Computed values

DFT-HSE06 predicts that Sn3TeO4Br2 in Amm2 has a calculated band gap of 1.96 eV.

HISS gives Ag2Te2Se in C2/m a calculated band gap of 0.00 eV.

DFT-PBEsol predicts that AgTlI2 (101) in I4/mcm (slab thickness = 11.1 Å) has a calculated band gap of 1.88 eV.

DFT-HSE06 predicts that ZrAu (110) in P4/mmm (slab thickness = 10.7 Å) has a calculated band gap of 0.00 eV.

HSEsol gives NiIn3 in P42/mnm a calculated band gap of 0.00 eV.

DFT-PBEsol gives CaIn3Bi2 (001) in C2/c (slab thickness = 13.2 Å) a calculated band gap of 0.00 eV.

DFT-HSE06 gives AlB5N6 in C2 a calculated band gap of 5.03 eV.

DFT-HSE06 predicts that MgNiSi (010) in Pnma (slab thickness = 11.9 Å) has a calculated band gap of 0.00 eV.